{"formula": "La8GeBi3Te4", "sg": "R-3m", "xc": "r2SCAN+rVV10", "Fermi-level DOS projected onto Te 5s orbitals (per eV per Te atom)": 0.003, "Fermi-level DOS projected onto Te 5p orbitals (per eV per Te atom)": 0.064}
{"formula": "Cu2Si", "sg": "C2/m", "xc": "DFT (r2SCAN)", "E_f [eV/atom]": 0.05}
{"formula": "Sr4Pb3SnTe8", "sg": "R-3m", "case": "119Sn Mössbauer effect", "xc": "r2SCAN+rVV10", "δ_IS (Sn, rel. to CaSnO3 or SnO2) [mm/s]": 3.84, "Mössbauer quadrupole splitting of tin [mm/s]": -0.09, "V_zz at the Sn nucleus [×10²¹ V/m²]": 1.04, "η_Q(Sn)": 0.00}
{"formula": "Rb2CuBr2Cl4", "sg": "I4/mmm", "xc": "r2SCAN+rVV10", "CBM effective mass [m_0]": 0.82}
{"formula": "Zr6C2NSe3", "sg": "C2/m", "xc": "DFT (r2SCAN)", "reflectivity (450 nm) [%]": 37, "reflectivity (550 nm) [%]": 38, "reflectivity (633 nm) [%]": 47, "reflectivity (650 nm) [%]": 48}
{"formula": "Ti2Ta6W", "sg": "P-3m1", "xc": "DFT (r2SCAN)", "electronic density of states at the Fermi level N(E_F) [per eV per atom]": 1.16}
{"formula": "SrLa3Rh", "sg": "P63/mmc", "xc": "DFT (r2SCAN)", "shortest La–Rh distance [angstrom]": 2.88, "shortest Sr–La distance [angstrom]": 4.06}
{"formula": "CaBi3", "sg": "Cmcm", "xc": "r2SCAN+rVV10", "Fermi-level DOS projected onto Ca 3d orbitals (per eV per Ca atom)": 0.32, "Fermi-level DOS projected onto Bi 6s orbitals (per eV per Bi atom)": 0.042, "Fermi-level DOS projected onto Bi 6p orbitals (per eV per Bi atom)": 0.56}
{"formula": "BaMg2F7", "sg": "Cmmm", "xc": "r2SCAN with spin–orbit coupling", "magnetocrystalline anisotropy constant [MJ/m³]": 0.024, "magneto-crystalline anisotropy energy E_MCA [meV per magnetic atom]": 0.019}
{"formula": "LiAgCaCl4", "sg": "Imma", "xc": "hybrid DFT (HSE06)", "calculated energy band gap [eV]": 4.88}
{"formula": "Ti2NiRh2", "sg": "Cmc21", "xc": "DFT (r2SCAN)", "Ti 3d orbital occupancy per atom": 2.8, "band center ε_3d − E_F of occupied Ti states [eV]": -2.65, "Ni 3d orbital occupancy per atom": 8.8, "band center ε_3d − E_F of occupied Ni states [eV]": -2.17, "Rh 4d orbital occupancy per atom": 8.3, "band center ε_4d − E_F of occupied Rh states [eV]": -3.35}
{"formula": "LaMnAl4", "sg": "Cmcm", "xc": "DFT (r2SCAN)", "avg. Bader charge (La) [e]": 1.22, "avg. Bader charge (Mn) [e]": -1.40, "avg. Bader charge (Al) [e]": 0.05}
{"formula": "NiRhF6", "sg": "R-3", "xc": "r2SCAN+U", "⟨V_Bader⟩(Ni) [Å3]": 8.6, "⟨V_Bader⟩(Rh) [Å3]": 10.4, "⟨V_Bader⟩(F) [Å3]": 12.7}
{"formula": "Hf3Se", "sg": "I-4", "xc": "DFT (r2SCAN)", "plasma frequency ω_p [eV]": 1.77, "√⟨v_F²⟩ [×10⁵ m/s]": 1.96, "λ × ρ_0 [×10⁻¹⁶ Ω m²]": 33.0, "minimum plasma frequency [eV]": 1.61, "largest intraband plasma frequency [eV]": 1.84, "product of resistivity and electron mean free path along the most favourable axis [×10⁻¹⁶ Ω m²]": 30.3}
{"formula": "V6IrGa", "sg": "Pm-3", "xc": "DFT (r2SCAN)", "V 3d orbital occupancy per atom": 4.0, "band center ε_3d − E_F of occupied V states [eV]": -1.75, "Ir 5d orbital occupancy per atom": 7.8, "band center ε_5d − E_F of occupied Ir states [eV]": -4.05, "Ga 4s orbital occupancy per atom": 1.2, "band center ε_4s − E_F of occupied Ga states [eV]": -7.53}
{"formula": "C10H9NO3", "sg": "P-1", "xc": "r2SCAN+rVV10", "shortest H–N distance [angstrom]": 1.03, "shortest C–H distance [angstrom]": 1.08, "shortest C–O distance [angstrom]": 1.21, "C–C nearest-neighbor distance [angstrom]": 1.38}
{"formula": "BiCm3O3", "sg": "C2/m", "xc": "DFT (r2SCAN)", "occupation number n_5f per Cm atom": 7.1, "center of gravity of occupied Cm 5f states relative to the valence band edge E_v [eV]": -3.75, "O 2p orbital occupancy per atom": 4.8, "oxygen 2p band centre (filled states only, valence band top at zero) [eV]": -5.53}
{"formula": "CaAg2Se2", "sg": "P-3m1", "xc": "DFT (r2SCAN)", "average volume per atom [A^3/atom]": 23.1}
{"formula": "Zr4AlC2Bi", "sg": "P-6m2", "xc": "DFT (r2SCAN)", "unscreened free-electron (Drude) plasma energy [eV]": 4.15, "smallest eigenvalue of the unscreened plasma frequency tensor [eV]": 1.85, "lowest-energy plasmon [eV]": 16.62, "negative of the ratio of the real to the imaginary part of the permittivity at 633 nm": 0.05, "absorptance averaged over the solar spectrum in the opaque limit [%]": 44, "visible transmittance T_vis at a film thickness of 10 nm [%]": 30}
{"formula": "Y2Ni12As7", "sg": "P-6", "xc": "DFT (r2SCAN)", "G-modulus [GPa]": 53.5, "Young's modulus E [GPa]": 144, "Poisson ratio (ν)": 0.35, "D_calc [g/cm³]": 8.20, "bulk modulus [GPa]": 159, "A^U": 0.07}
{"formula": "AgC4PN4F2", "sg": "Pbcm", "xc": "DFT (r2SCAN)", "calculated smallest direct band-gap energy E_g,dir [eV]": 4.08}
{"formula": "Tl3TmSc2Se6", "sg": "C2/m", "xc": "hybrid DFT (HSE06)", "remark": "4f levels left out", "calculated energy band gap [eV]": 1.20}
{"formula": "Sr6ScGa(BO3)6", "sg": "R-3", "xc": "DFT (r2SCAN)", "pressure derivative of the band gap [meV/GPa]": 31.2, "calculated dE_g/d ln V [eV]": -2.98, "calculated direct band gap deformation potential ∂E_g,dir/∂ln V [eV]": -2.98, "bulk modulus [GPa]": 95.4}
{"formula": "Cs2YbInI6", "sg": "Fm-3m", "xc": "r2SCAN+rVV10", "Fermi-level DOS projected onto Yb 5d orbitals (per eV per Yb atom)": 0.19, "Fermi-level DOS projected onto Yb 4f orbitals (per eV per Yb atom)": 2.92, "Fermi-level DOS projected onto In 5s orbitals (per eV per In atom)": 1.49, "Fermi-level DOS projected onto In 5p orbitals (per eV per In atom)": 0.013, "Fermi-level DOS projected onto I 5p orbitals (per eV per I atom)": 0.28}